Simulation summary

[AM05] tetragonal Cr3V in P4/mmm, neutral vanadium vacancy, 32-site supercell, μ_V at the V-rich limit (remark: doubtful: it includes the strain energy of another functional's geometry): formation energy = 4.3 eV
[PET-OMat-S (machine-learned potential)] tetragonal W8V in I4/mmm, (110) surface plane, film thickness 13.3 Å: surface energy = 3.2 J/m2
[DFT-HSE06] monoclinic Cu7Co in P21/m, (010) surface plane, film thickness 6.2 Å (remark: doubtful): work function = 4.3 eV
[PET-OMat-S+D3(BJ) (machine-learned potential)] Hf5S6Se4 in C2/m: volume = 23 Å³/atom
[PBEsol+SOC] tetragonal AlPt2Mn in P4/mmm, (110) surface plane, film thickness 8.0 Å (remark: not the ground state): surface energy = 1.8 J/m2
[r2SCAN+rVV10] orthorhombic CaBaSi in Pnma, (100) surface plane, film thickness 12.7 Å: work function = 3.7 eV
[DFT (LDA)] AgAuLiPO4 in I-4 (remark: doubtful: it includes the strain energy of another functional's geometry): energy of mixing from Ag2LiPO4 and Au2LiPO4 in the I-4 structure = 3.934 meV/atom
[DFT-HSE06] AuPt2Fe, (11-20)-oriented film, thickness ≈ 8 Å, Cu substituted for the outermost Au: work function = 4.6 eV
[DFT-r2SCAN] monoclinic Al5As3Sb2 in Cm, (010) surface plane, film thickness 4.2 Å: electron affinity = 3.6 eV
[OFR2] tetragonal TiScSi in P4/nmm, vanadium on the titanium site, 1/8 substitution: substitution energy = 0.1 eV
[DFT-HSE06] Mg4ZnSe5 in R3m: volume = 26 Å³/atom
[DFT-r2SCAN] La2Ni3Ge in P-6m2, (11-20) surface, 8.2 Å film: mean distance to the nearest neighbour = 2.526 Å, distance between the film's outermost nuclei = 6.496 Å, shortest distance between two atoms = 2.262 Å